## dimerized Si(100)-(2×1) slab with one Si–NH<sub>2</sub> and one Si–H bond per dimer (all Si–NH<sub>2</sub> on the same side of the row), band of the rock of NH2 bonded to Si (4 modes per cell), lateral cell size 1.2 nm²
r2SCAN+rVV10 results
harmonic wavenumber (intensity-weighted mean): 862 cm-1
harmonic wavenumber with D in place of H: 655 cm-1